Formula & Space group & Case & Functional & Remark & Electronic DOS in a window of about ±0.2 eV centered on the Fermi energy [states/eV per atom] \\
\hline
Cu$_2$Ag$_5$In$_3$ & Pm & +1.5% isotropic strain within the (001) plane & r2SCAN & - & 0.318 \\
ZrHfSe2Te2 & - & sheet, on the lattice of ZrTiSe2Te2 & WC & doubtful & 0.238 \\